Computed values

thermal ALD of Ru on Ru(10-11) from Ru(acac)3, then H2, doses: 10 Pa for 2 s then 100 Pa for 10 s, with 5 s purges, acac: acetylacetonate | a mean-field microkinetic model on rev-vdW-DF2 (worse than guessing on published processes) (remark: this model missed its lab check; the precursor already loosens a ligand as it lands; the model has no sink for the precursor's carbon, so any that stays limits growth; self-limited growth, with solid C favoured) | net Ru deposition per ALD cycle at 300 °C: 0.19 atoms/nm² | net Ru deposition per ALD cycle at 400 °C: 0.24 atoms/nm²